Calculated properties

Within DFT (PBE), rutile RhO2 is found to have an electronic density of states near the Fermi level (within about 0.2 eV) of 0.654 states/eV per atom.